Calculated properties

Formula	Space group	Case	Functional	Remark	Result
Sc4CdGa11	Amm2	short dopant–dopant distance	HSE06	-	density of states within about 0.4 eV of the Fermi level 0.284 states/eV per atom
TaNb5C3	R3	Nb(Ta)^×, 36-atom host supercell	TM	doubtful: the average over energy may be far from the value at the Fermi level itself, and can even change the other way	density of states within about 0.4 eV of the Fermi level 0.448 states/eV per atom
FeAl2B2	P4/mbm	B(i)^×, 40-atom host supercell	r²SCAN	-	density of states within about 0.4 eV of the Fermi level 0.220 states/eV per atom; spin polarisation near the Fermi level 7.28 %; net spin moment of the cell 4.128 μB; largest spin moment on one atom 0.908 μB
Mg9In2Sn	P4/mmm	Cd substituting for Mg (site 1 of 4), 1 in 36	PBEsol+D3(BJ)	-	density of states within about 0.4 eV of the Fermi level 0.402 states/eV per atom
BaYB12	Fm-3m	-	HISS	-	density of states within about 0.4 eV of the Fermi level 0.061 states/eV per atom
LaAg8Te6	R-3	-	PBEsol	-	density of states within about 0.4 eV of the Fermi level 0.356 states/eV per atom
RbO3 (rubidium ozonide)	P21/c	-	r²SCAN	-	density of states within about 0.4 eV of the Fermi level 0.633 states/eV per atom
Nb2V3Fe	R-3m	Mo(Fe), site fraction 1/4	HSE06	-	density of states within about 0.4 eV of the Fermi level 0.444 states/eV per atom
AlB2-type scandium diboride	-	Ca(Sc), site fraction 1/8	r²SCAN	-	density of states within about 0.4 eV of the Fermi level 0.271 states/eV per atom
HfPtAl	P-62c	-	HSEsol	-	density of states within about 0.4 eV of the Fermi level 0.296 states/eV per atom
Ag3CuCo2Sn2	R-3m	-	vdW-DF-C09	-	density of states within about 0.4 eV of the Fermi level 0.623 states/eV per atom
SrCuTiH6	F-43m	V(Cu)^×, 36-atom host supercell	LDA	-	density of states within about 0.4 eV of the Fermi level 0.617 states/eV per atom; spin polarisation near the Fermi level 56.36 %; net spin moment of the cell 3.255 μB; largest spin moment on one atom 0.551 μB
Y8SiTe3Se3	R-3m	Te(Se)^×, 30-atom host supercell	rev-vdW-DF2	-	density of states within about 0.4 eV of the Fermi level 0.473 states/eV per atom
Rh2CuAl8	C2/m	Si(Al) (13-fold site), site fraction 1/24	PBEsol	-	density of states within about 0.4 eV of the Fermi level 0.274 states/eV per atom
Pt3AgAuCu2	P1	-	PBEsol	-	density of states within about 0.4 eV of the Fermi level 0.642 states/eV per atom; energy of mixing from Pt3Ag2Cu2 and Pt3Au2Cu2 in the C2/m structure -2.992 meV/atom
V4InC2As	P-6m2	Ti(V) (site 2 of 2), site fraction 1/16	HSE06	-	density of states within about 0.4 eV of the Fermi level 0.423 states/eV per atom